Compound & Symmetry & Method & Remark & ΔE$_{mix}$ vs. P63/mmc Na and P63/mmc Li [meV/atom] \\
\hline
LiNa$_{2}$ & Cmcm & LDA & doubtful: it includes the strain energy of another functional's geometry & 38.40 \\
NaLi5 & P-62m & LDA & doubtful: it includes the strain energy of another functional's geometry & 32.59 \\